{"formula": "initially clean NiSi(010) (Pnma setting, b the shortest axis) after adsorption of 3.5 Br/nm²", "case": "reaction HBr(g) → Br(surface) + 1/2 H2(g), surface area of 1.13 nm² per cell", "xc": "r²SCAN+rVV10", "remark": "not checked against measurements; a rebuilt layer, which a real surface needn't reach; the starting surface has a lower form", "mean reaction energy (from zero up to this coverage) [eV]": -1.58}